Ba2HfMoO6 (Fm-3m, cubic); DFT-r2SCAN; lattice constant a 8.205 Å; density 7.758 g/cm³; mean distance to the nearest neighbour 2.203 Å
IrPtCo6Si4 (Pm), -0.5% biaxial strain in the (001) plane; DFT-PBEsol; density of states within about 0.4 eV of the Fermi level 0.840 states/eV per atom; spin polarisation near the Fermi level -11.45 %; largest spin moment on one atom 0.616 μB; energy relative to the unstrained cell 0.552 meV/atom; mean in-plane stress, positive in tension -1.624 GPa
TaNbO5 (Cm, monoclinic), [001], [010] shear strain component = +4.5%; r2SCAN0; computed smallest direct gap 5.579 eV
ordered Mg0.5Zn0.5S0.875Se0.125 (P3m1, trigonal); DFT-r2SCAN; formation energy -1.27 eV/atom
ordered Cd0.75Hg0.25Te (Pm-3m, cubic); DFT-PBEsol; volume 27.0 Å³/atom
HfZr2S3Se3 (Cm, monoclinic), +1.6% biaxial strain in (001), no Poisson relaxation; HSE03; computed band gap 1.34 eV
W5AlN6 (P3m1, trigonal); DFT-HSE06; formation energy -0.17 eV/atom
Ti4N3 (I4/mmm); LAK; density of states within about 0.2 eV of the Fermi level 0.536 states/eV per atom